Calculated properties

We ran r²SCAN on C on Si's site next to interstitial Li in alpha-quartz SiO2 (space group P3221) (charge +1, C2 symmetry, local vibrational mode: the 3rd highest of 3, in a phonon gap) (remark: its lab check passed, but had no case like this) and found that its harm. freq. is 946 cm-1 and its harmonic frequency with ¹³C substituted for ¹²C at the defect C atom is 924 cm-1. We ran r2SCAN+rVV10 on a loss peak (mostly the Ge-H stretch of GeH bonded to three Si) in the infrared difference spectrum (after less before, reacting groups only, field normal to the surface, 20 cm-1 line width) of the step H* + H* → H2(g) (at the two atoms of one dimer (Si-H and Ge-H)) on otherwise uncovered (001) face of silicon in its 2×1 reconstruction (computational cell 2.4 nm² in area) (remark: the product may have lower forms) and found that its harm. freq. is 2075 cm-1. When the band of the bend of NH bonded to two Si (the lower in wavenumber of 2 such; one mode per cell) at the reacting site after the step N-H* + SiH2I2 → N-SiH2I* + HI on β-Si3N4(0001) with 6.0 NH2 and 6.0 NH per nm² (1.5 nm² cell) is calculated with rev-vdW-DF2 (remark: such values missed their lab check in r2SCAN+rVV10; the product may have lower forms), the harm. freq. is 918 cm-1.